Ru2Al3 [I4/mmm], K diffusing by the vacancy mechanism, substituting for Al, as a complex with a vacant Al site; r2SCAN meta-GGA; QTAIM (Bader) net atomic charge of K at the saddle point 0.41 e; μ(K) at the transition state 0 Bohr magnetons; relaxation volume at the saddle point 6.5 Å^3; shortest K-Al interatomic distance at the saddle point 2.68 Å; shortest K-Ru interatomic distance at the saddle point 2.70 Å
NiSi2 [Fm-3m], K diffusing by the vacancy mechanism, substituting for Si, as a complex with a vacant Si site; r2SCAN meta-GGA; Bader charge on K in the most stable configuration 0.62 e; m_K, lowest-energy state 0 Bohr magnetons; ΔV_rel (ground state) 3.7 Å^3; minimum K-Ni distance in the ground state 2.41 Å; minimum K-Si distance in the ground state 3.04 Å